Calculated properties

compound  symmetry  theory  result
Zr₅Ti₂N₇  I4/mmm, #139  PET-MAD-S 1.6 (machine-learned potential)  formation energy -1.93 eV per atom
Ca2IrPtN2  Pmmm  LDA  density of states within about 0.4 eV of the Fermi level 0.330 states/eV per atom